Simulation summary

Formula  Case  Theory  Remark  Result
single scandium solute atom on a substitutional site 2.1 Å below the (0001) surface of ruthenium  -  rev-vdW-DF2  -  height of Sc above the clean surface's top atoms -2.01 Å; displacement of Sc from the lattice site 0.05 Å; distance from Sc to the nearest Ru 2.62 Å; Bader charge of Sc 1.34 e; largest displacement of a host atom 0.08 Å
substitutional Sc at a top-layer Si site of the Si-terminated C54-TiSi2(111) surface  lattice constants ordered a < b < c  rev-vdW-DF2  the clean surface is partly reconstructed  height of Sc above the clean surface's top atoms 0.42 Å; displacement of Sc from the lattice site 0.59 Å; distance from Sc to the nearest Si 2.66 Å; distance from Sc to the nearest Ti 2.85 Å; Bader charge of Sc 1.03 e; largest displacement of a host atom 0.21 Å
single scandium solute atom on a substitutional site 2.2 Å below the (111) surface of iridium  -  rev-vdW-DF2  -  height of Sc above the clean surface's top atoms -2.10 Å; displacement of Sc from the lattice site 0.08 Å; distance from Sc to the nearest Ir 2.70 Å; Bader charge of Sc 1.47 e; largest displacement of a host atom 0.07 Å
Sc in place of one Mo atom 5.0 Å below the Si-terminated tetragonal MoSi2(112) surface  -  rev-vdW-DF2  -  height of Sc above the clean surface's top atoms -5.00 Å; displacement of Sc from the lattice site 0.05 Å; distance from Sc to the nearest Si 2.65 Å; distance from Sc to the nearest Mo 3.17 Å; Bader charge of Sc 1.24 e; largest displacement of a host atom 0.14 Å